DFT results

At the PBEsol0 level, KCd$_2$Zn$_2$As$_3$ (potassium cadmium zinc arsenide) [R$\bar{3}$m, rhombohedral] shows a calculated minimum direct band gap of 1.072 eV.